formula & system & method & remark & free energy change of the reaction at 25 °C with the by-product evolved as gas and every gaseous species at 1 bar [eV] & free energy change of the reaction at 400 °C with the by-product evolved as gas and every gaseous species at 1 bar [eV] & free energy change of the reaction at 900 °C with the by-product evolved as gas and every gaseous species at 1 bar [eV] \\
\hline
hydrogenated amorphous silicon carbide (a-SiC:H, 42 at.% H, Si$_{40}$C$_{44}$H$_{60}$ cell) & reaction Si-CH3 + HBr → Si-Br + CH4 of one molecule with one Si-CH3 bond, one Si–C bond (1.88 Å, chosen for a low saddle-point energy), Si under attack 4-fold coordinated by C, leaving C shared by 3 H and 1 Si at 106°, 108° and 120° to the bond & r2SCAN+rVV10 & this method missed its lab check on reaction energies; the glass is a bond-switching model & -1.15 & -1.12 & -1.06 \\